{"formula": "Pd-Ni compound PdNi₂", "sg": "I4/mmm, #139", "xc": "MACE-MPA-0 (machine-learned potential)", "elastic stiffness c44 [GPa]": 115.5, "Hill-averaged Poisson ratio": 0.312, "longitudinal acoustic velocity (polycrystalline average) [km s⁻¹]": 5.476, "transverse acoustic velocity v_T in polycrystalline form [km s⁻¹]": 2.864, "θ_D from elastic constants [K]": 410.8}
{"formula": "Mg₄AsBr₃Cl₂", "sg": "P6̄2m, #189", "xc": "PBEsol", "elastic stiffness c44 [GPa]": 15.79, "highest Gamma-point phonon wavenumber of the calculated cell [1/cm]": 305.6, "alloy formation enthalpy from the P6̄2m parent compounds Mg₄AsCl₅ and Mg₄AsBr₅ [meV/atom]": -5.221, "Hill-averaged Poisson ratio": 0.349, "longitudinal acoustic velocity (polycrystalline average) [km s⁻¹]": 3.913, "transverse acoustic velocity v_T in polycrystalline form [km s⁻¹]": 1.887}